Calculated properties

bis(1-dimethylamino-2-methyl-2-propoxo)germanium adsorbed on hydroxylated α-Al2O3(0001), with 15.3 bridging OH per nm², non-dissociative adsorption, θ = 0.73 nm⁻² by ωB97M-V//r²SCAN+rVV10 (remark: not checked against measurements) → Ead (negative values indicate attraction to the surface) -1.38 eV
H2S adsorbed on fluorinated wurtzite ZnO(0001), with 5.6 bridging F per nm², non-dissociative adsorption, θ = 0.92 nm⁻² by r²SCAN+rVV10 (remark: not checked against measurements; the slab has an unscreened polarization field; at best metastable, as a reacted form is lower in r2SCAN+rVV10) → Ead (negative values indicate attraction to the surface) -0.82 eV
CH3NCH2/IrSi(011), Si-terminated, axes b < a < c by rev-vdW-DF2 (remark: this method missed its lab check) → adsorption energy, with more negative values meaning stronger binding -1.71 eV, formation energy w.r.t. CH4(g) + NH3(g) + H2(g) 1.40 eV
CH2CCH2 surface species on a NiSi2(111) slab with silicon termination by optB88-vdW//rev-vdW-DF2 (remark: the same calculation in rev-vdW-DF2 missed its lab check) → adsorption energy, with more negative values meaning stronger binding -1.99 eV, formation energy referenced to gas-phase CH4 and H2 2.66 eV
GaMe3 adsorbed on Si0.5Ge0.5(100), with OH on each dimer's Si and H on its Ge, on alternate sides of the row, non-dissociative adsorption, θ = 0.82 nm⁻² by r²SCAN+rVV10 (remark: not checked against measurements; one random arrangement of the alloy) → Ead (negative values indicate attraction to the surface) -1.02 eV
CH2NH adsorbed on Pt(111) by optB88-vdW//rev-vdW-DF2 (remark: the same calculation in rev-vdW-DF2 missed its lab check) → adsorption energy, with more negative values meaning stronger binding -1.46 eV, formation energy w.r.t. CH4(g) + NH3(g) + H2(g) 0.89 eV
adsorbed SiCl2 on the hydroxylated (-111) surface of monoclinic ZrO2, with 4.5 bridging OH groups per nm², non-dissociative adsorption, θ = 0.75 nm⁻² by ωB97M-V//r²SCAN+rVV10 (remark: not checked against measurements; a bond of the surface opens) → Ead (negative values indicate attraction to the surface) -2.45 eV
GaMe3 adsorbed on chlorinated rutile TiO2(110), with 2.6 terminal Cl and 2.6 bridging Cl per nm², coverage 0.87 per nm², intact by rev-vdW-DF2//r²SCAN+rVV10 (remark: not checked against measurements; depends on the slab's thickness; at best metastable, as a reacted form is lower in r2SCAN+rVV10) → Ead (negative values indicate attraction to the surface) -0.71 eV
HI/θ-CuAl2(001) (Al-terminated) by RPBE//rev-vdW-DF2 (remark: the same calculation in rev-vdW-DF2 missed its lab check; some starts fell apart, so it may be short-lived) → adsorption energy, with more negative values meaning stronger binding 0.00 eV
CH4/a-HfO2 (6.7 F nm⁻²), non-dissociative adsorption, θ = 0.84 nm⁻² by ωB97M-V//r²SCAN+rVV10 (remark: not checked against measurements; one small patch, and a learned potential made the glass; the surface is metastable, as it has a lower form) → Ead (negative values indicate attraction to the surface) -0.32 eV
Pt(MeCp)Me3 adsorbed on amorphous InGaZnO4 with 6.9 OH per nm², coverage 0.86 per nm², intact by rev-vdW-DF2//r²SCAN+rVV10 (remark: not checked against measurements; one small patch, and a learned potential made the glass; the surface is metastable, as it has a lower form) → Ead (negative values indicate attraction to the surface) -0.79 eV
AlH3(N(CH3)3)* on Mo(110) by r²SCAN+rVV10//rev-vdW-DF2 (remark: the same calculation in rev-vdW-DF2 missed its lab check; some starts fell apart, so it may be short-lived) → adsorption energy, with more negative values meaning stronger binding -3.95 eV, formation energy ΔEf with respect to solid aluminum and gaseous CH4, NH3 and H2 -1.03 eV